compound; symmetry; functional; CIE L*; redness (a*); CIELAB yellow-blue coordinate b*; CIELAB chroma
Y5ZrAs6; C2/m, no. 12; r2SCAN meta-GGA; 68; -1; 1; 1
VCuSb; P4/nmm, no. 129; r2SCAN meta-GGA; 75; 1; -2; 2
Sc3Zr3PdTe2; P-62m; r2SCAN meta-GGA; 75; 3; 4; 5
Au2Zn2Sn; P4/mbm; r2SCAN meta-GGA; 92; 2; 1; 2
L21 Co2HfAl; -; r2SCAN meta-GGA; 72; 2; -3; 4
Y2CuIn; Fm-3m, no. 225; r2SCAN meta-GGA; 74; 1; 0.00; 1
CaGaTeO5; C2/c, no. 15; r2SCAN meta-GGA; 39; 0.00; -9; 9
DyAg2In; Fm-3m; r2SCAN meta-GGA; 80; -4; 9; 9
MgAg9Ga2; P4/mmm, no. 123; r2SCAN meta-GGA; 94; -2; 19; 19
La2Pd3Zn2; C2/m, no. 12; r2SCAN meta-GGA; 75; 0.00; 3; 3
Y4SiAs2Se; I-4m2, no. 119; r2SCAN meta-GGA; 66; 0.00; 1; 1
bismuth antimonide; Imm2, no. 44; r2SCAN+rVV10; 92; -1; -1; 1
La8Au2Al; Imm2; r2SCAN meta-GGA; 86; -1; 4; 4
ordered ScGa1.5Al0.5; Fmmm, no. 69; r2SCAN meta-GGA; 77; 2; -2; 3
BaPt2In; P63/mmc, no. 194; r2SCAN meta-GGA; 77; -2; 13; 13
Y2Rh2Zn; C2/c, no. 15; r2SCAN meta-GGA; 77; 1; 0.00; 1
TiRhSi; Pnma, no. 62; r2SCAN meta-GGA; 78; 1; 2; 2
ordered TaW0.2Mo0.8; P4/mmm, no. 123; r2SCAN meta-GGA; 76; 3; 1; 3
Ca2Pt7AlP3; I-4m2, no. 119; r2SCAN meta-GGA; 78; 1; 3; 4
Ca2Ir2InAl3; Cm; r2SCAN meta-GGA; 77; 6; 8; 10
Ba2Pd5Sb4; Fmmm, no. 69; r2SCAN+rVV10; 73; -2; 9; 9
dihafnium sulfide; P-3m1, no. 164; r2SCAN meta-GGA; 76; -5; -1; 5
Ag4GeP10; R3m; r2SCAN meta-GGA; 68; -1; 0.00; 1
Sc4PdZn2In; R-3m, no. 166; r2SCAN meta-GGA; 73; 3; 3; 4